DFT results

- ZrAl3(101)/rhombohedral GeTe(11-20): r²SCAN+rVV10 (remark: this method failed a lab check: work of separation) work of interfacial separation 1.68 J/m2
- GaP(110)/BaZnOS(110) interface: r²SCAN+rVV10 with HSE06 band edges VBO (GaP relative to BaZnOS) 0.736 eV, CBO (GaP relative to BaZnOS) -0.429 eV
- vertical GaS/HfNCl heterostructure of monolayers: r²SCAN+rVV10 with HSE06 band edges (remark: this method failed a lab check: barrier for holes) VBO (HfNCl relative to GaS) -0.677 eV
- Pb(111) on CaF2(111) (fluorite type): r²SCAN+rVV10 (remark: this method failed a lab check: a work of adhesion's change between two substrates) work of separation (WoS) 0.280 J/m2, effective work of adhesion min(W_sep, 2γ_metal) 0.282 J/m2, contact angle θ 113 degrees
- CaAgAs(0001)/MgTe2O5(010): r²SCAN+rVV10 work of interfacial separation 1.03 J/m2, shortest nearest-neighbor distance across the interface 2.28 Å, interface dipole -1.23 eV
- Fm-3m Au(111) on P42/nmc HfO2(001): r²SCAN+rVV10 (remark: this method failed a lab check: work of separation) work of interfacial separation 0.679 J/m2
- Na3Sb(10-11)/CuGaSe2(103) interface: r²SCAN+rVV10 with HSE06 band edges VBO (Na3Sb relative to CuGaSe2) 0.860 eV, CBO (Na3Sb relative to CuGaSe2) 0.384 eV
- In0.5Al0.5As/In0.875Ga0.125As0.625P0.375 on InAs0.75P0.25(001): HSE06 + spin-orbit coupling CBO (In0.875Ga0.125As0.625P0.375 relative to In0.5Al0.5As) -0.472 eV, VBO (In0.5Al0.5As relative to In0.875Ga0.125As0.625P0.375) -0.0796 eV, theoretical bandgap of In0.5Al0.5As 1.14 eV, theoretical bandgap of In0.875Ga0.125As0.625P0.375 0.584 eV
- TiN(100)/HfGeO4(001): r²SCAN+rVV10 shortest nearest-neighbor distance across the interface 1.94 Å, interface dipole -0.863 eV
- Ta3Ir on amorphous HfO2: r2SCAN meta-GGA (remark: a learned potential made the glass) vacuum WF of the gate electrode with the dielectric removed 3.97 eV, work of adhesion Wad for rigid separation 3.41 J/m2
- 2L-HgBi2S4: r²SCAN+rVV10 (remark: this method failed a lab check: normal stiffness) interlayer normal stiffness 107 GPa/nm
- V3Sn(111)/TaVO5(010): r²SCAN+rVV10 (remark: this method failed a lab check: work of separation) work of interfacial separation 2.75 J/m2
- Fm-3m Ag(100) on I-43m Li3NbO4(100): r²SCAN+rVV10 with HSE06 band edges (remark: this method failed a lab check: a barrier's change between two metals on one substrate) Schottky barrier Φn 1.34 eV, Schottky barrier Φp 4.14 eV
- BiTaO4(010) contacted by TiO(001): r²SCAN+rVV10 with HSE06 band edges (remark: this method failed a lab check: a barrier's change between two metals on one substrate) Schottky barrier Φn 0.904 eV, Schottky barrier Φp 3.31 eV
- Pa-3 PdAs2(100) on Pca21 PtGeSe(010): r²SCAN+rVV10 shortest nearest-neighbor distance across the interface 2.53 Å, interface dipole -0.393 eV
- W2C(101)/rhombohedral InSe(0001): r²SCAN+rVV10 shortest nearest-neighbor distance across the interface 2.56 Å, interface dipole -0.638 eV
- Zr5Ge3(0001)/Au(111): r²SCAN+rVV10 work of interfacial separation 3.44 J/m2, shortest nearest-neighbor distance across the interface 2.60 Å, ΔΦ (Zr5Ge3 relative to Au) -2.47 eV
- W2N3 in Cm, (130) surface: r2SCAN meta-GGA specific surface energy 2.57 J/m2
- Fm-3m Ar(110) on Imma Zn2SnO4(100) [spinel (110)]: r²SCAN+rVV10 work of interfacial separation 0.242 J/m2, shortest nearest-neighbor distance across the interface 2.84 Å, interface dipole -0.599 eV
- vertical HfSeS/Mo0.5W0.5S2 heterostructure of monolayers: r²SCAN+rVV10 with HSE06 band edges (remark: this method failed a lab check: barrier for holes) VBO (Mo0.5W0.5S2 relative to HfSeS) 0.0598 eV
- rhombohedral MoS2(0001)/AlInAs2(112) [zincblende (110)]: r²SCAN+rVV10 work of interfacial separation 0.248 J/m2, shortest nearest-neighbor distance across the interface 3.31 Å, interface dipole 0.133 eV
- Au(100)/PrN(100): r²SCAN+rVV10 (remark: this method failed a lab check: work of separation) work of interfacial separation 1.74 J/m2
- hexagonal BN(0001) contacted by ZrS(001): r²SCAN+rVV10 with HSE06 band edges (remark: this method failed a lab check: a barrier's change between two metals on one substrate) Schottky barrier Φn 2.13 eV, Schottky barrier Φp 3.39 eV
- Mo3Si(111)/Mg(0001): r²SCAN+rVV10 work of interfacial separation 2.60 J/m2, shortest nearest-neighbor distance across the interface 2.72 Å, ΔΦ (Mo3Si relative to Mg) 0.208 eV
- Cmcm CaPtO3(010) on P42/mnm SnO2(100), fit 2: r²SCAN+rVV10 with HSE06 band edges VBO (CaPtO3 relative to SnO2) 1.02 eV, CBO (CaPtO3 relative to SnO2) 1.27 eV
- MoSeS on MoTeS: HSE06 with r²SCAN's spin-orbit shift theoretical bandgap of MoTeS 1.49 eV, theoretical bandgap of MoSeS 1.94 eV
- Pd7Se2(001)/Cu(110), lattice match 2: r²SCAN+rVV10 work of interfacial separation 2.99 J/m2, shortest nearest-neighbor distance across the interface 2.44 Å, ΔΦ (Pd7Se2 relative to Cu) 0.431 eV
- interface of Al0.6875Ga0.3125As with AlP on a (110) AlP substrate: HSE06 + spin-orbit coupling CBO (AlP relative to Al0.6875Ga0.3125As) -0.0861 eV, VBO (Al0.6875Ga0.3125As relative to AlP) 0.980 eV, theoretical bandgap of Al0.6875Ga0.3125As 1.36 eV, theoretical bandgap of AlP 2.25 eV
- CdBr2 on CdI2: r²SCAN+rVV10 with HSE06 band edges (remark: this method failed a lab check: barrier for holes) VBO (CdI2 relative to CdBr2) 1.29 eV
- I41/a BaMoO4(001) on P42/nmc ZrO2(001): r²SCAN+rVV10 with HSE06 band edges VBO (BaMoO4 relative to ZrO2) -0.303 eV, CBO (BaMoO4 relative to ZrO2) -0.470 eV
- vertical Ca(OH)2/WTeS heterostructure of monolayers: r²SCAN+rVV10 with HSE06 band edges CBO (Ca(OH)2 relative to WTeS) 3.37 eV
- Si2CN4(100) contacted by δ-NbN(100): r²SCAN+rVV10 with HSE06 band edges (remark: this method failed a lab check: a barrier's change between two metals on one substrate) Schottky barrier Φn 3.07 eV, Schottky barrier Φp 2.70 eV